Task: estimate the r²SCAN+rVV10 result for RhSbBr6 (C2, monoclinic).
Answer: electric field gradient (EFG) V_zz at rhodium nuclei 1.02 ×10²¹ V/m², asymmetry parameter η of the Rh EFG tensor 0.60, electric field gradient (EFG) V_zz at antimony nuclei 3.70 ×10²¹ V/m², asymmetry parameter η of the Sb EFG tensor 0.20, unsigned quadrupole coupling constant (QCC) of Sb 48.5 MHz and highest zero-field quadrupole resonance frequency of the Sb nuclei 14.4 MHz

Q: What does r2SCAN meta-GGA give for Ag2ZnAl (Cm, monoclinic)?
A: The electric field gradient (EFG) V_zz at zinc nuclei is 1.02 ×10²¹ V/m², the asymmetry parameter η of the Zn EFG tensor is 0.82, the unsigned quadrupole coupling constant (QCC) of Zn is 3.01 MHz, the highest zero-field quadrupole resonance frequency of the Zn nuclei is 0.820 MHz, the electric field gradient (EFG) V_zz at aluminum nuclei is -0.57 ×10²¹ V/m² and the asymmetry parameter η of the Al EFG tensor is 0.35.